First-principles data

When a Zn atom (with a share of the trapped electrons; neighbours O at 1.95, 1.99 and 2.11 Å; nearest metal Zn at 2.52 Å; 2.46 Å from the defect) at an O vacancy holding one H (charge -1; as H on metal; the missing O was bonded to 1 Ga and 3 Zn; nearest metals Zn at 2.0 Å, Ga at 2.2 Å, Zn at 2.5 Å, Zn at 2.5 Å and Zn at 2.7 Å) in amorphous InGaZnO4 of low density (5.53 g/cm³) is calculated with LAK on r2SCAN geometries (remark: such values missed their lab check; a learned potential made the glass; it may ionize in a larger cell; metals trap two of the electrons, and in HSE06 such forms are almost never as stable as charge +1), the quadrupole coupling C_Q of ⁶⁷Zn is 31.6 MHz and the field-gradient asymmetry η is 0.35.